Computed values

| Compound | Space group | System | Functional | Remark | Result | observed |
|---|---|---|---|---|---|---|
| PrAuIn | P-62m | (0001) surface, ending in Au2In3 over Pr3Au | r²SCAN | - | electron work function 4.29 eV | - |
| Li₂Ti₆O₁₃ | C2/m | Er_Li | HSE | further charges may be stable; 4f levels left out | trap level Et − Ev (+1/+2) 4.01 eV; trap depth Ec − Et (+1/+2) 0.62 eV | - |
| La₂Ta₃O₈S₂ | Pnnm | F_O, site multiplicity 8, Wyckoff letter h, frac. coords 0.21 0.72 0.25 | r²SCAN with HSE06 band edges | further charges may be stable | number of unpaired spins in charge state +1 0.00; number of unpaired spins in charge state 0 1 | - |
| InSb-I(1 0 0) surface | - | terminated by half a plane of In, with Sb beneath, from the bulk band edges | r²SCAN+rVV10 | - | CBM depth below vacuum 4.39 eV | InSb (F-43m): electron affinity = 4.59 eV (300 K) |